First-principles data

compound, symmetry, functional, remark, E_form [eV per atom]
Zr2HfNbSe8, C2/m, MS-B86bl, doubtful: it includes the strain energy of another functional's geometry, -1.15
RbMg4P2As, P4/mmm, AM05, -, -0.59